Calculated properties

Task: estimate the r2SCAN ΔSCF on r2SCAN+rVV10 geometries result for a surface Ir atom (bonded to 9 Ir, and to C of the adsorbate; 0.2 Å above the adsorbate-free surface's top heavy atom; one of 2 alike) beside reacted Cr(CO)6 (split into C4CrO4 (on Ir) and 2 × CO (on Ir)) on pristine iridium (111) substrate (adsorbed at a surface density of 0.98 × 10¹⁴ per cm²) (remark: its lab check passed, but had no case like this; other products may be lower).
Answer: E_B(Ir 4f7/2) (E_F = 0, calibrated to one experimental line) 61.10 eV, ΔE_B(Ir 4f7/2) relative to the substrate line 0.29 eV, Ir 4f7/2 BE shift from the substrate line (initial-state part only) -0.05 eV and core-hole screening contribution to the Ir 4f7/2 BE shift relative to the substrate signal 0.34 eV